{"formula": "ScFe2SiC", "sg": "Cmcm", "xc": "HSE06", "formation enthalpy [eV atom⁻¹]": 0.0}
{"formula": "rhombohedral MgSc2Au4In", "sg": "R-3m, No. 166", "xc": "AM05", "remark": "doubtful: it includes the strain energy of another functional's geometry", "formation enthalpy [eV atom⁻¹]": -0.7}
{"formula": "tetragonal MnPdGa2", "sg": "P4/mmm, No. 123", "xc": "PET-OMat-S (machine-learned potential)", "formation enthalpy [eV atom⁻¹]": -0.3}
{"formula": "Ta2Se3", "sg": "P21/m", "xc": "r2SCAN", "formation enthalpy [eV atom⁻¹]": -0.9}
{"formula": "hexagonal Mg5Bi", "sg": "P-62m, No. 189", "xc": "HSE06", "remark": "doubtful: it includes the strain energy of another functional's geometry", "formation enthalpy [eV atom⁻¹]": 0.0}
{"formula": "orthorhombic Sc2IrCoGa4", "sg": "Amm2, No. 38", "xc": "PBEsol", "formation enthalpy [eV atom⁻¹]": -0.7}
{"formula": "hexagonal MgLaRu", "sg": "P-62m, No. 189", "xc": "MACE-MPA-0 (machine-learned potential)", "formation enthalpy [eV atom⁻¹]": -0.2}
{"formula": "triclinic RhCo2NiAg2", "sg": "P1, No. 1", "xc": "PBEsol", "formation enthalpy [eV atom⁻¹]": 0.2}
{"formula": "orthorhombic V3SiC", "sg": "Cmcm, No. 63", "xc": "HSE06", "remark": "doubtful: it includes the strain energy of another functional's geometry", "formation enthalpy [eV atom⁻¹]": -0.7}
{"formula": "KPbF2Br", "sg": "Cmcm", "xc": "optB86b-vdW", "remark": "doubtful: it includes the strain energy of another functional's geometry", "formation enthalpy [eV atom⁻¹]": -2.3}
{"formula": "hexagonal La3NiAl3Ge2", "sg": "P-62m, No. 189", "xc": "PET-OMat-S (machine-learned potential)", "formation enthalpy [eV atom⁻¹]": -0.7}
{"formula": "cubic ScHfRuCo", "sg": "F-43m, No. 216", "xc": "r2SCAN", "formation enthalpy [eV atom⁻¹]": -0.5}
{"formula": "Ba2Zr3O8", "sg": "C2/m", "xc": "r2SCAN", "formation enthalpy [eV atom⁻¹]": -3.5}
{"formula": "Mn3IrSi", "sg": "P213", "xc": "PET-OMat-S (machine-learned potential)", "formation enthalpy [eV atom⁻¹]": -0.3}
{"formula": "trigonal FeCoNi2", "sg": "P-3m1, No. 164", "xc": "optB88-vdW", "remark": "doubtful: it includes the strain energy of another functional's geometry", "formation enthalpy [eV atom⁻¹]": 0.0}
{"formula": "orthorhombic InGaO3", "sg": "Cmc21, No. 36", "xc": "r²SCAN+D3(BJ)", "formation enthalpy [eV atom⁻¹]": -1.9}